DFT results

SG4 run on ScB3N4 in P-43m, #215 finished: volume = 8 Å³/atom
PET-OMat-S (machine-learned potential) run on IrCo2Nb in Fm-3m, #225 finished: volume = 14 Å³/atom